Computed values

crystal, symmetry, theory, result
PbCuFeS3, "Cc, monoclinic", r2SCAN, current spin polarization along the optimal direction 0.0 %; largest altermagnetic splitting between spin-up and spin-down bands 0.00 eV; mean altermagnetic spin-splitting energy ⟨ΔE⟩ 0.000 eV; energy of the lowest non-altermagnetic order relative to the lowest altermagnetic order -8.1 meV per magnetic atom
CrMnSi2P4, "Pc, monoclinic", r2SCAN, current spin polarization along the optimal direction 0.0 %; largest altermagnetic splitting between spin-up and spin-down bands 0.00 eV; mean altermagnetic spin-splitting energy ⟨ΔE⟩ 0.000 eV; energy of the lowest non-altermagnetic order relative to the lowest altermagnetic order -53.2 meV per magnetic atom
FeReO4, "I41md, tetragonal", r2SCAN+U, current spin polarization along the optimal direction 0.0 %; largest altermagnetic splitting between spin-up and spin-down bands 0.00 eV; mean altermagnetic spin-splitting energy ⟨ΔE⟩ 0.000 eV; energy of the lowest non-altermagnetic order relative to the lowest altermagnetic order -42.0 meV per magnetic atom
Cs3V2Br9, P63/mmc, r2SCAN+U+rVV10, current spin polarization along the optimal direction 0.0 %; largest altermagnetic splitting between spin-up and spin-down bands 0.00 eV; mean altermagnetic spin-splitting energy ⟨ΔE⟩ 0.000 eV; energy of the lowest non-altermagnetic order relative to the lowest altermagnetic order -0.8 meV per magnetic atom
Na3VCl6, "P21/c, monoclinic", r2SCAN+rVV10, current spin polarization along the optimal direction 0.0 %; largest altermagnetic splitting between spin-up and spin-down bands 0.00 eV; mean altermagnetic spin-splitting energy ⟨ΔE⟩ 0.000 eV; energy of the lowest non-altermagnetic order relative to the lowest altermagnetic order -15.3 meV per magnetic atom
CrTcI6, "P42/m, tetragonal", r2SCAN+rVV10, current spin polarization along the optimal direction 0.0 %; largest altermagnetic splitting between spin-up and spin-down bands 0.00 eV; mean altermagnetic spin-splitting energy ⟨ΔE⟩ 0.000 eV; energy of the lowest non-altermagnetic order relative to the lowest altermagnetic order -5.2 meV per magnetic atom
FeO, "C2/c, monoclinic", r2SCAN+U, current spin polarization along the optimal direction 0.0 %; largest altermagnetic splitting between spin-up and spin-down bands 0.00 eV; mean altermagnetic spin-splitting energy ⟨ΔE⟩ 0.000 eV; energy of the lowest non-altermagnetic order relative to the lowest altermagnetic order -2.0 meV per magnetic atom
WOCl2, "P42/mcm, tetragonal", r2SCAN+U+rVV10, current spin polarization along the optimal direction 0.0 %; largest altermagnetic splitting between spin-up and spin-down bands 0.00 eV; mean altermagnetic spin-splitting energy ⟨ΔE⟩ 0.000 eV; energy of the lowest non-altermagnetic order relative to the lowest altermagnetic order 0.0 meV per magnetic atom
Cd4MnSe5, "I-4, tetragonal", r2SCAN+rVV10, current spin polarization along the optimal direction 0.0 %; largest altermagnetic splitting between spin-up and spin-down bands 0.00 eV; mean altermagnetic spin-splitting energy ⟨ΔE⟩ 0.000 eV
Cs2TlFeF6, "Fm-3m, cubic", r2SCAN+U, current spin polarization along the optimal direction 0.0 %; largest altermagnetic splitting between spin-up and spin-down bands 0.00 eV; mean altermagnetic spin-splitting energy ⟨ΔE⟩ 0.000 eV
K4VBr6, "Im-3m, cubic", r2SCAN+U+rVV10, current spin polarization along the optimal direction 0.0 %; largest altermagnetic splitting between spin-up and spin-down bands 0.00 eV; mean altermagnetic spin-splitting energy ⟨ΔE⟩ 0.000 eV
marcasite-type NiSe2, "Pnnm, orthorhombic", r2SCAN, current spin polarization along the optimal direction 0.0 %; largest altermagnetic splitting between spin-up and spin-down bands 0.00 eV; mean altermagnetic spin-splitting energy ⟨ΔE⟩ 0.000 eV; energy of the lowest non-altermagnetic order relative to the lowest altermagnetic order -26.9 meV per magnetic atom